Computed values

Hf2Ni3IrSi4 (P-4m2)
functional: r2SCAN meta-GGA
permittivity at 633 nm (ε1): 8.3
permittivity at 633 nm (ε2): 19

BaSrS2 (R3m)
functional: r²SCAN+rVV10
mean Bader charge (Ba): 1.43 e
mean Bader charge (Sr): 1.53 e
mean Bader charge (S): -1.48 e

La3BS6 (Cmc21)
functional: r2SCAN meta-GGA
bulk over shear modulus: 2.63
longitudinal sound speed: 4.74 km/s
transverse sound speed: 2.38 km/s
mean sound speed: 2.67 km/s
Debye temperature: 273 K
minimum lattice thermal conductivity: 0.62 W/(m K)

TiV14Cr (Cmmm)
functional: r2SCAN meta-GGA
resistivity times mean free path along worst axis: 11.0 ×10⁻¹⁶ Ω m²
spin polarisation of current: 15 %

HfZnAl (P63/mmc)
functional: r2SCAN meta-GGA
quadrupole coupling size (Zn): 6.96 MHz
highest NQR line (Zn): 2.09 MHz
field gradient Vzz (Al): 1.97 ×10²¹ V/m²
field gradient's asymmetry (Al): 0.00
quadrupole coupling size (Al): 6.97 MHz
highest NQR line (Al): 2.09 MHz

MnPd4Pt2 (P1)
functional: r2SCAN meta-GGA
nearest neighbours (Pd–Pt): 2.71 Å
nearest neighbours (Mn–Pt): 2.72 Å
nearest neighbours (Pd–Pd): 2.72 Å
nearest neighbours (Pt–Pt): 2.72 Å
nearest neighbours (Mn–Pd): 2.73 Å

YbAuIn (P-62m)
functional: r2SCAN meta-GGA
remark: metallic, and in good metals electrons carry most of the heat
bulk over shear modulus: 2.57
longitudinal sound speed: 3.11 km/s
transverse sound speed: 1.57 km/s
mean sound speed: 1.76 km/s
Debye temperature: 185 K
minimum lattice thermal conductivity: 0.43 W/(m K)

VCr2Si6 (C222)
functional: r2SCAN meta-GGA
log moment slope with log volume: 1.89
hydrostatic bulk modulus: 202 GPa

K2GeF6 (P-3m1)
functional: r2SCAN meta-GGA
elastic constant (C11): 69.1 GPa
elastic constant (C12): 24.0 GPa
elastic constant (C13): 17.2 GPa
elastic constant (C33): 55.0 GPa
elastic constant (C44): 11.6 GPa
elastic constant (C14): -4.5 GPa

Ba2CaAsO6 (Fm-3m)
functional: r2SCAN meta-GGA
volume: 14.0 Å³ per atom

Pb4RhSb3O13 (R3m)
functional: r2SCAN meta-GGA
electron mass (in the ab plane): 0.33 m_e
electron mass (along c): 0.30 m_e

AgCrSnS4 (Imma), 119Sn nuclear gamma resonance (NGR) spectrum
functional: r2SCAN meta-GGA
isomer shift against CaSnO3 or SnO2 (Sn): 1.31 mm/s
quadrupole splitting (Sn): 0.33 mm/s
field gradient Vzz (Sn): -3.98 ×10²¹ V/m²
field gradient's asymmetry (Sn): 0.30

Mg2Al2S5 (P-3m1)
functional: r²SCAN+rVV10
formation energy: -1.45 eV per atom

MgNiPdGa (F-43m)
functional: r2SCAN meta-GGA
states at the Fermi level: 0.48 per eV per atom

Ta3Nb2Mo2 (R-3m)
functional: r2SCAN meta-GGA
interband ε2 (3 eV): 19
interband ε2 (5 eV): 20

Ta3W2Mo3 (Immm)
functional: r2SCAN meta-GGA
elastic constant (C11): 459 GPa
elastic constant (C12): 166 GPa
elastic constant (C13): 157 GPa
elastic constant (C22): 398 GPa
elastic constant (C23): 213 GPa
elastic constant (C33): 410 GPa

Cu3Mn4O12 (Immm)
functional: r²SCAN+U
field gradient Vzz (Mn): -4.13 ×10²¹ V/m²
field gradient's asymmetry (Mn): 0.03
quadrupole coupling size (Mn): 33.0 MHz
highest NQR line (Mn): 9.89 MHz

Tl2AgCrCl6 (C2/m)
functional: r²SCAN+U+rVV10 shifted to the HSE06 gap
refractive index at 589 nm (at 27° from b): 2.23
refractive index at 589 nm (at 40° from a): 2.25
refractive index at 589 nm (at 4° from c): 2.26

K3Bi3TiS8 (R-3m)
functional: r²SCAN+rVV10
quadrupole coupling size (Bi): 37.2 MHz
highest NQR line (Bi): 5.80 MHz
field gradient Vzz (Ti): 0.88 ×10²¹ V/m²
field gradient's asymmetry (Ti): 0.00
quadrupole coupling size (Ti): 5.27 MHz
highest NQR line (Ti): 1.13 MHz

Rb3Dy2YS6 (C2/m)
functional: r²SCAN+rVV10
mean Bader charge (Rb): 0.80 e
mean Bader charge (Dy): 1.97 e
mean Bader charge (Y): 2.04 e
mean Bader charge (S): -1.40 e

Rb2CuAuBr2Cl4 (I4/mmm)
functional: r²SCAN+rVV10
mean Bader charge (Rb): 0.88 e
mean Bader charge (Cu): 0.76 e
mean Bader charge (Au): 0.72 e
mean Bader charge (Br): -0.59 e
mean Bader charge (Cl): -0.52 e

Ag2CdGeTe3Se (Cm)
functional: r²SCAN+rVV10
hydrostatic bulk modulus: 44.4 GPa

MgMnCo (P4mm)
functional: r2SCAN meta-GGA
resistivity times mean free path along worst axis: 669 ×10⁻¹⁶ Ω m²

Rb3PmEr2S6 (C2/m)
functional: r²SCAN+rVV10
electron density of states mass: 1.3 m_e
effective density of conduction states at 300 K: 3.8e+19 per cm³
distance to the next conduction band: 0.47 eV
hole mass: 0.91 m_e
hole density of states mass: 1.7 m_e
effective density of valence states at 300 K: 5.8e+19 per cm³

BaFe2As2 (I4/mmm)
functional: r2SCAN meta-GGA
sunlight absorbed by an opaque piece: 57 %
daylight through a 10 nm film: 31 %
mean interband ε2 from 800 to 2500 nm: 8.7

Cu3TaNbO8 (P1)
functional: r²SCAN+U
electrons per atom (filled shells, O 2p): 5.0
band centre from the valence band top (filled shells, O 2p): -2.88 eV

KCa2AtO6 (R3)
functional: r2SCAN meta-GGA
distance to the next valence band: 0.03 eV

BaPt2Zn3 (Cmcm)
functional: r2SCAN meta-GGA
width of hyperbolic range: 0.00 eV
mean interband ε2 from 800 to 2500 nm: 41

NiCu2Au2 (C2/m)
functional: r2SCAN meta-GGA
colour CIELAB (L*): 83
colour CIELAB (a*): 0.00
colour CIELAB (b*): 6
colour CIELAB (C*): 6

BiCmBr6 (C2)
functional: r²SCAN+rVV10
field gradient Vzz (Bi): -0.25 ×10²¹ V/m²
field gradient's asymmetry (Bi): 0.59
quadrupole coupling size (Bi): 2.55 MHz
highest NQR line (Bi): 0.413 MHz

Tb2O2Te (I4/mmm)
functional: r2SCAN meta-GGA
mean electron effective mass: 2.00 electron masses

Y2Pd3CuAl4 (P-4m2)
functional: r2SCAN meta-GGA
interband ε2 (0.5 eV): 90
interband ε2 (0.75 eV): 45
interband ε2 (1 eV): 24
interband ε2 (1.25 eV): 17
interband ε2 (1.5 eV): 17
interband ε2 (2 eV): 7.7